{"formula": "CsNC", "sg": "Amm2, orthorhombic", "xc": "DFT (PBEsol)", "electron effective mass [electron masses]": 0.69}
{"formula": "InS", "case": "two-dimensional structure, on the lattice of InSe", "xc": "r2SCAN meta-GGA", "ionization energy [eV]": 5.91}
{"formula": "CdHgZnSe3", "sg": "Cm", "xc": "DFT (PBE)", "volume [Å³ per atom]": 27.9}
{"formula": "YGaAlN3", "sg": "Cc, monoclinic", "xc": "PET-OMAD-S (machine-learned potential)", "volume [Å³ per atom]": 12.7}